Simulation summary

vanadium(IV) bromide (space group P-43m) | r²SCAN+U+rVV10 | net spin moment 0.00 Bohr magnetons per atom
hafnium tungstate (space group P-3m1) | DFT (PBE) | net spin moment 0.00 Bohr magnetons per atom
Fe3Y2Ba3O12 (space group R3) | r²SCAN+U (remark: the magnetic order is undecided) | net spin moment 0.00 Bohr magnetons per atom
BNI (space group P2_1/c) | rev-vdW-DF2 | net spin moment 0.00 Bohr magnetons per atom
NiNaF4 (space group P2_1/c) | r²SCAN+U (remark: the magnetic order is undecided) | net spin moment 0.17 Bohr magnetons per atom
CoBaGeO4 (space group Cc) | r²SCAN+U | net spin moment 0.00 Bohr magnetons per atom
symclosene (space group Cm) | r²SCAN+D4 | net spin moment 0.00 Bohr magnetons per atom
BeLiH2 (space group P4/mmm) | r2SCAN meta-GGA | net spin moment 0.00 Bohr magnetons per atom
YP2 (space group Pnma) | r2SCAN meta-GGA | net spin moment 0.00 Bohr magnetons per atom
Hf3YN4 (space group P6_3/mmc) | r2SCAN meta-GGA | net spin moment 0.00 Bohr magnetons per atom
As2Cl6O (space group P-1) | PBE+D3 | net spin moment 0.00 Bohr magnetons per atom
Be3PdB (space group P2_13) | r2SCAN meta-GGA | net spin moment 0.00 Bohr magnetons per atom